Calculated properties

YCa2S3 in P-3m1 ([0001] axis strained by +3%, remaining dimensions unchanged) was studied in HSE06, where its calculated band-gap energy equals 0.00 eV. Within DD-r2SCANH, SnNa2K2O4 in C2/m is found to have a calculated band-gap energy of 4.22 eV. BiIn2Ni3 in P6/mmm was studied in HSE06, where its calculated band-gap energy equals 0.00 eV. Within GLLB-SC, Mg2GeO4 in Fd-3m (+1% biaxial strain in the (001) plane) is found to have a calculated band-gap energy of 6.09 eV. When Mg2GeO4 (spinel, Fd-3m) is measured, the optical gap is 5.1 eV (film, spectroscopic ellipsometry). SnTi2Sr2O8 in C2/m was studied in evGW0@r2SCAN, where its calculated band-gap energy equals 5.69 eV. ordered Cd0.25Hg0.25Zn0.5Te0.75Se0.25 in Cm was studied in LDA, where its calculated band-gap energy equals 0.00 eV. VK3O4 in I-42m ((001)-plane biaxial strain: -1%) was studied in LMBJ, where its calculated band-gap energy equals 5.19 eV. SnLa2MgO6 in R-3 was studied in B3LYP, where its calculated band-gap energy equals 6.06 eV. Within rSCAN, Be4ZnCdSe6 in P1 is found to have a calculated band-gap energy of 3.05 eV. Within HSE12s, Co4Ga3Ge in P4/mmm is found to have a calculated band-gap energy of 0.00 eV. NiV2In3Se6 in P-62m was studied in r2SCAN+SOC, where its calculated band-gap energy equals 0.00 eV. Within HSE03+SOC, La2AlSi2 in Immm (on the lattice of La2InSi2) is found to have a calculated band-gap energy of 0.00 eV.